Simulation summary

Within r2SCAN, a (10-10)-oriented surface of hexagonal HfTiAs2 in P6_3mc (top layer As (out of HfTiAs), then HfTi (out of HfTiAs) and 2 As) is found to have a work function φ of 4.25 eV. A random mixed crystal of CuIn0.125B0.875Se2 in I-42d was studied in r2SCAN, where its enthalpy of mixing equals 32.8 meV/atom, its regular-solution interaction parameter equals 1.200 eV per shared site, its mass per unit volume equals 5.73 g cm⁻³ and its (V − V_Vegard)/V_Vegard equals 0.1 %. Interstitial Se in Cd5SeS4 in R3m was studied in r2SCAN+rVV10 with HSE06 band edges, where its unpaired electron count at charge +2 equals 0.00, its unpaired electron count at charge +1 equals 1 and its unpaired electron count at charge 0 equals 0.00. Within r2SCAN+rVV10 with HSE06 band edges, a fluorine atom occupying a sulfur lattice site in rhombohedral MgCd4S5 in R3m (3a site at (0, 0, 0.35)) is found to have a (+1/-1) CTL above the VBM of 2.12 eV and a (+1/-1) CTL below the CBM of 0.27 eV. Within r2SCAN with HSE06 band edges, a missing germanium atom in hexagonal Y3CuGeS7 in P6_3 (remark: further charges may be stable) is found to have a (-2/-4) CTL above the VBM of 1.67 eV and a (-2/-4) CTL below the CBM of 1.19 eV. A substitutional arsenic dopant complexed with a substitutional arsenic dopant in Ge was studied in r2SCAN, where its pairing energy for As_Ge⁺¹ + As_Ge⁺¹ -> (As_Ge–As_Ge)⁺² (positive if bound) equals -0.53 eV. The (10-11) surface of BaSrNi4Ge2 in P-6m2 (ending in Ni over Ni and Sr and, on the other side, ending in Ge over Ni) was studied in r2SCAN, where its average surface formation energy equals 1.24 J/m^2 and its mean surface stress (f_xx + f_yy)/2 (tension positive) equals 0.6 N/m. Within r2SCAN, a (10-11)-oriented surface of hexagonal YGa2 in P6/mmm (top layer Ga, then Y) is found to have a mean tensile surface stress (τ_11 + τ_22)/2 of 1.0 N/m.